When a W–H defect pair (W_Hf–Hᵢ) in HZO (HfZrO₄) [Pc] (polar orthorhombic phase, Hf and Zr in alternate (001) planes, charge 0, spin 1/2, about C1 symmetry, nucleus: Zr with 7 O at 2.04 to 2.26 Å, 3.49 Å from the atom with the most spin) is calculated with PBEsol on HSE06 geometries (remark: not checked against measurements), the e²qQ/h (⁹¹Zr) is 21.9 MHz.
When an Al atom (bonded to 4 O at 1.70 to 1.83 Å; 2.5 Å from the defect's centre; 4.5 Å into the amorphous Al2O3 from the interface at the Ga face (0001) of Al0.25Ga0.75N) at interstitial H (charge -1; 3.4 Å into the amorphous Al2O3 from the interface at the Ga face (0001) of Al0.25Ga0.75N) in a stack of Al₂O₃/Al₀.₂₅Ga₀.₇₅N(0001) interface is calculated with PBEsol ΔSCF on HSE06 geometries (remark: atoms' shifts narrowly missed their lab check; one small model of the interface; the glass has partly ordered; the frozen core made Al's shifts 12% off in test molecules), the ΔBE (Al 2p, same atom, with defect minus without) is -0.15 eV, the initial-state component of the Al 2p CLS vs. the same atom in the defect-free cell is -0.13 eV and the final-state contribution to the Al 2p core-level shift relative to the same atom without the defect is -0.02 eV.
When a defect pair of a substitutional B impurity at the Si site and a substitutional vanadium impurity at the Si site in 4H-silicon carbide (4H polytype, charge -1, spin 1/2, on the hexagonal site of Si and the quasi-cubic site of Si, about C1 symmetry, nucleus: V with 4 C at 1.95 to 2.02 Å, part of the defect and with the most spin) is calculated with r²SCAN on HSE06 geometries (remark: transition-metal guests' couplings missed their lab check; the orbital term is left out, and may be large), the A_iso(⁵¹V) is -11.6 MHz and the axial anisotropy (A∥ − A_iso)/2 of the ⁵¹V hyperfine tensor is -75.8 MHz.
We ran HSE06 on r²SCAN geometries on an O atom (bonded to 3 In; 3.61 Å from the defect) at interstitial H (charge -1; as a hydroxyl; nearest metals In at 2.6 Å, In at 2.7 Å, In at 2.8 Å, In at 3.5 Å and In at 3.6 Å) in In₂O₃ with an amorphous structure (remark: such values missed their lab check; a learned potential made the glass; the structure isn't a minimum in HSE06; it may ionize in a larger cell; metals trap two of the electrons, and in HSE06 such forms are almost never as stable as charge +1; includes a lasting rearrangement of the glass) and found that its ¹⁷O quadrupolar coupling constant C_Q is 5.86 MHz.
When W_2 on clean monoclinic WO₃(001) (most stable structure that is 3D or stands on the surface) is calculated with r²SCAN+rVV10 (remark: may include a change of the surface itself; an atom lies within the surface), the d_min(W-W) in the cluster is 2.26 Å, the d_min(O_surf) is 1.92 Å, the qB(cluster) is 2.60 e, the total Hirshfeld spin moment of the cluster is 0.0 μ_B and the cluster–support adhesion energy, E_adh (gas-phase cluster fixed in the adsorbed geometry as reference, positive for binding) is 8.19 eV.
When a Si vacancy near the SiO₂/relaxed Si₀.₇₅Ge₀.₂₅(001) interface (7.9 angstroms inside the Si₀.₇₅Ge₀.₂₅ from interface 1, at a site with 1 Ge and 3 Si bonds) is calculated with HSE06 (remark: one site in one model; one charge is only metastable; this method missed its lab check), the +1/0 CTL referenced to the VBM of amorphous SiO₂ is 4.12 eV and the EC − Et (+1/0, a-SiO₂) is 3.35 eV.
When Ru on Zr's site in monoclinic ZrO2 [P21/c] (charge -3, spin 1/2, about C1 symmetry, nucleus: O with 1 Ru at 2.06 Å and 3 Zr at 2.10 to 2.22 Å, 2.06 Å from the atom with the most spin) is calculated with r²SCAN on HSE06 geometries (remark: this charge is never the stable one), the quadrupolar coupling constant χ of oxygen-17 is -2.54 MHz and the spin-up minus spin-down electron count in the atom's Voronoi cell is 0.042 electrons.
When the band of the rock of CH3 bonded to C (mixed with the skeletal bend at N bonded to two C and Ru; the 5th highest in wavenumber of 5 such; one mode per cell) at the reacting site after the step SiH3(NiPr2) → SiH3* + NiPr2* on bare (0001)-oriented Ru (1.0 nm² supercell) is calculated with rev-vdW-DF2 (remark: not checked against measurements; the product may have lower forms), the out-of-plane IR intensity per cell is 0.0 km/mol.
We ran HISS on an O vacancy with added N near the interface of amorphous SiO2 on amorphous InGaZnO4 (2.2 Å into the amorphous InGaZnO4 from interface 2) (remark: one site in one model; the defect moves or rebonds away from this site; an unsure charge correction; a lower structure may be missing; the passivant doesn't stay bonded at the defect; includes a wider rearrangement of the stack; not checked against measurements) and found that its ΔE of the passivation reaction with N₂ molecules as reference, EF = midgap of a-InGaZnO₄ (ΔE < 0 exothermic) is 0.68 eV and its energy of reaction for passivation from NH₃ with 3/2 H₂ given off, Fermi energy at midgap of amorphous InGaZnO₄ (negative = exothermic) is 1.91 eV.
We ran r²SCAN on an O atom (bonded to 1 Ga and 2 Zn; 3.04 Å from the defect) at an O vacancy with one H 3.8 Å away (charge -1; as H on metal; the missing O was bonded to 3 Ga; the metals nearest to the vacant site are Ga at 1.4 Å, In at 2.1 Å, Zn at 2.4 Å, Ga at 3.3 Å and Ga at 3.4 Å) in amorphous indium gallium zinc oxide with an atomic ratio of In:Ga:Zn = 1:3:2 (remark: such values missed their lab check; a learned potential made the glass; metals trap two of the electrons, and in HSE06 such forms are almost never as stable as charge +1) and found that its ¹⁷O quadrupolar coupling constant C_Q is 5.26 MHz and its asymmetry ηQ of the quadrupole coupling tensor is 0.77.
When S on Al's site in Al [Fm-3m] is calculated with GGA-PBEsol (remark: this method missed its lab check), the minimum principal component of the elastic dipole tensor (positive = expansive) is 1.2 eV, the median of the three elastic dipole tensor eigenvalues (positive when the crystal tends to expand) is 2.7 eV and the largest eigenvalue of the defect force-dipole tensor (positive when the defect expands the lattice) is 2.7 eV.
When a Si dangling bond (back-bonded to two Ge and one O) near the HfO₂/SiO₂/Si₀.₇₅Ge₀.₂₅(001) interface with Si₀.₇₅Ge₀.₂₅ strained to Si (0.4 Å into the Si0.75Ge0.25 from interface 4, the lower (001) face of Si0.75Ge0.25 against SiO2, total charge 0, reaction: Si-H + H2S → Si-SH + H2) is calculated with HISS + transition-state theory with a kT/h prefactor (remark: one path at one site in one model; more than one step, with one saddle converged; the products have a lower arrangement; not checked against measurements), the log10 k_−1 (k_−1 in s⁻¹, reverse step, ZPE-corrected) at 125 °C is -1.5 and the log10 k_−1 (k_−1 in s⁻¹, reverse step, ZPE-corrected) at 400 °C is 4.6.
We ran TASK on an As dangling bond backed by one each of As, Ga and In, with an Cl atom added, near the interface of Al₂O₃ on As-terminated In₀.₅Ga₀.₅As(001) (in In₀.₅Ga₀.₅As, 1.3 Å from the lower As-terminated In₀.₅Ga₀.₅As(001)/Al₂O₃ interface (no. 2)) (remark: one site in one model; a lower structure may be missing; the passivant doesn't stay bonded at the defect; the defect moves or rebonds away from this site; the same calculation in HSE06 missed its lab check) and found that its Fermi level position above the In₀.₅Ga₀.₅As VBM where the stable charge state changes between -1 and -2 is 0.33 eV.
We ran r²SCAN+rVV10 on a substitutional Ti impurity at the Bi site in tellurobismuthite (bismuth telluride) and found that its r_min(Ti–Te), charge state q = +1 is 2.79 Å, its Δr(Ti) from the lattice site, q = +1 is 0.22 Å, its r_min(Ti–Te), charge state q = 0 is 2.85 Å and its Δr(Ti) from the lattice site, q = 0 is 0.23 Å.
We ran binary-encounter-Bethe (BEB) theory on G0W0 levels//ωB97X-D3(BJ) on gaseous Ga(EtCp) (name: (ethylcyclopentadienyl)gallium) (remark: not checked against measurements) and found that its 10 eV total electron ionisation (EI) cross-section is 0.770 Å², its 12 eV total electron ionisation (EI) cross-section is 1.94 Å², its 15 eV total electron ionisation (EI) cross-section is 4.37 Å², its 20 eV total electron ionisation (EI) cross-section is 9.01 Å², its 30 eV total electron ionisation (EI) cross-section is 15.5 Å² and its 50 eV total electron ionisation (EI) cross-section is 20.5 Å².
When a perovskite (BaZrO₃)_8 cell with 1 Ba missing and W occupying 1 of the Zr positions (lowest-energy configuration found, zero stress, SG R3m, pseudocubic a ≤ b ≤ c, single-domain, 0 K, strain held fixed) is calculated with GGA-PBEsol (remark: not checked against measurements), the effective k value along c over ±1 MV/cm is 50.9, the field-induced polarisation along c at 1 MV/cm, stiffer sense is 4.00 μC/cm2, the stored energy density at 1 MV/cm along c (stiffer field polarity) is 1.95 J/cm³, the ΔPc at 1 MV/cm (E ∥ c, softer sense) is 4.84 μC/cm2 and the dielectric energy storage density at 1 MV/cm along the more polarizable of the +c and −c directions is 2.52 J/cm³.
We ran r²SCAN on layered hexagonal (held flat) GaN with Mg on 6.25% of the cation sites and Mo on 2.08% of the cation sites (stress-free, one quasi-random Ga44Mg3MoN48 cell) (remark: not checked against measurements) and found that its energy difference from the wurtzite phase, E − E_wurtzite is 418.9 meV per formula unit.
When an In atom (bonded to 6 O at 2.15 to 2.39 Å) in In-Zn-O in the amorphous phase (In:Zn at. ratio 5:1) (quenched structure 3, no defects) is calculated with LAK on r²SCAN geometries (remark: such values missed their lab check, which had only other elements; a learned potential made the glass), the C_Q (e²qQ/h) of ¹¹⁵In is 145 MHz.
We ran HISS on a C dangling bond with three Si neighbors and an added O atom near the polar 4H-SiC/SiO₂ interface (in the 4H-SiC, 1.0 Å away from interface 2 with SiO₂, C face (0001̄)) (remark: one site in one model; the site was built around H, so may be tight; a lower structure may be missing; the passivant also bonds to other atoms; not checked against measurements) and found that its energy released on binding a free O atom, with the defect in charge state -1 both before and after is 3.62 eV and its oxygen binding energy referenced to the isolated atom in the n-type limit (Fermi energy at the CBM of 4H-SiC, positive if favorable) is 3.62 eV.
We ran HSE06 on a Ca–P defect pair (Ca_Ga–P_N) in wurtzite gallium nitride [P6₃mc] (net spin moment: 1 μB for charge +2, 0 μB for charge +1, metastable defect configuration for charge +2) (remark: it has rearranged away from the named sites; one charge is never the lowest (negative U); such energies were too low in their lab check) and found that its vertical photoluminescence energy for electron capture at charge +2 is 2.38 eV and its vertical absorption energy for exciting a valence band electron to the defect at charge +2 is 0.83 eV.
We ran r²SCAN on GaAlAs₂ (space group P-4m2) in which Cd replaces 3.12% of the Al atoms (3.4×10²⁰ cm⁻³) (ordered alloy, periodic dopants in charge state q = 0, undoped lattice parameters from r2SCAN, w/o SOC) (remark: the same calculation in HSE06 missed its lab check) and found that its increase in the optical gap ΔEg,opt is 0.075 eV, its hole effective mass from the plasma frequency is 0.524 m_e and its ωp (unscreened) is 0.949 eV.
We ran r²SCAN-D4//ωB97X-D3(BJ) on the gas-phase reaction Ir(acac)(cod) + H₂O₂ → Ir(OOH)(cod) + acacH (Hacac: acetylacetone (enol), acac: acetylacetonate, cod: 1,5-cyclooctadiene) (remark: the same calculation in ωB97M-V missed its lab check on transition metals' reaction enthalpies; a species has a lower, rearranged form; a species is a high-lying singlet, not what would really form) and found that its ΔH_rxn at 298 K is 99.5 kJ/mol.
When a Mg–P defect pair (Mg_In–P_In) in ZB indium phosphide (charge 0, spin 1/2, about C1 symmetry, nucleus: In with 4 P at 2.54 to 2.61 Å, 6.43 Å from the atom with the most spin) is calculated with PBEsol on HSE06 geometries (remark: the isotropic part lacks core polarization), the A_iso(¹¹⁵In) is 134 MHz and the axial hyperfine parameter b for indium-115 (with A∥ = a + 2b) is 5.66 MHz.
When the dissociation of adsorbed CH₃CHC into adsorbed CH₂CHC and H on Si/Ti-terminated C54 TiSi₂(131) (a < b < c setting) is calculated with rev-vdW-DF2 (remark: not checked against measurements), the reaction energy with each species adsorbed separately is 0.11 eV.
We ran r²SCAN on an O atom (bonded to 3 In and 1 Ga; 3.96 Å from the defect) at interstitial H (charge -1; as H on metal; nearest metals Ga at 1.6 Å, In at 2.3 Å, In at 3.0 Å, Ga at 3.4 Å and In at 3.5 Å) in In-Ga-O in the amorphous phase (In:Ga at. ratio 3:1) (remark: such values missed their lab check; a learned potential made the glass; usually not the lowest form at this charge; includes a lasting rearrangement of the glass) and found that its ¹⁷O quadrupolar coupling constant C_Q is -2.53 MHz and its asymmetry ηQ of the quadrupole coupling tensor is 0.49.
We ran LAK on r²SCAN geometries on a Zn atom (bonded to 5 O; 3.65 Å from the defect) at interstitial H (charge -1; as a hydroxyl; nearest metals Zn at 2.2 Å, Zn at 2.4 Å, In at 2.5 Å, Zn at 2.7 Å and In at 2.7 Å) in amorphous indium gallium zinc oxide with an atomic ratio of In:Ga:Zn = 5:1:6 (remark: such values missed their lab check; a learned potential made the glass; it may ionize in a larger cell; metals trap two of the electrons, and in HSE06 such forms are almost never as stable as charge +1) and found that its ⁶⁷Zn quadrupole coupling constant (C_Q) is 25.9 MHz.
We ran ωB97X-D3(BJ) on the gas-phase oxidative addition IrH(PF3)3 + Si2H6 → IrH(SiH3)2(PF3)3 and found that its Si···Si separation in the product (cleaved bond) is 3.07 Å, its product Mayer bond order (MBO) for the broken Si–Si bond is 0.17, its interatomic distance of the shorter new Ir-Si bond in the product is 2.42 Å, its Mayer BO of the shorter new Ir-Si bond in the product is 0.71, its Ir-Si bond distance in the product (longer new bond) is 2.43 Å and its Mayer bond index of the longer new Ir–Si bond in the product is 0.77.
We ran r²SCAN + Kubo-Greenwood on PBEsol geometries on amorphous solid Ta₇₂Al₁₈N₁₀ (melt-quench model, fixed atomic positions) (remark: this method missed its lab check on glasses; a learned potential made the glass) and found that its residual electrical resistivity ρ_res is 173 uOhm cm.
When ruthenium impurity at the CSL Σ3 (111)[11̄0] symmetric tilt boundary in face-centred cubic iridium (1 solute atom per 0.77 nm²) is calculated with RPBE (remark: only its sign in r2SCAN was checked against measurements), the free-surface minus interface segregation energy per solute atom (Rice-Wang, negative = embrittling), with the solute at its as-cleaved surface site is 0.31 eV.
When InAs (F-43m) with Pb replacing 3.12% of the In atoms (5.6×10²⁰ cm⁻³) (periodic dopant array, charge state q = 0, cell fixed to the undoped r2SCAN+rVV10 lattice, no SOC) is calculated with LAK on r²SCAN geometries (remark: not checked against measurements; its carriers are neither clearly free nor bound), the host-core-aligned shift of the valence band maximum (VBM) with doping is -0.008 eV, the spectral weight PKm(k) of the valence band edge state is 99 %, the Pb contribution to the valence band maximum is 0.8 % and the energy of the minority-spin valence band edge relative to the majority-spin edge is 0.019 eV.
We ran r²SCAN+rVV10 on (Zn, Ge)-codoped AlN in the rocksalt structure (8.33% and 8.33% of cation sites, respectively) (fully relaxed, single Al₄₀Zn₄Ge₄N₄₈ SQS) (remark: not checked against measurements) and found that its lattice parameter a is 4.070 Å.
When antipolar Hf₀.₅Zr₀.₅O₂ (orthorhombic, Pbca, No. 61) with cation-site occupancies of 6.25% Al and 3.12% Ti and a compensating O-site vacancy fraction of 1.56% (fully relaxed, single Zr₁₅Hf₁₄Al₂TiO₆₃ SQS) is calculated with r²SCAN+rVV10 (remark: not checked against measurements), the shortest pseudocubic lattice parameter is 4.992 Å, the intermediate axis length of the pseudocubic unit cell is 5.032 Å and the longest pseudocubic lattice constant is 5.206 Å.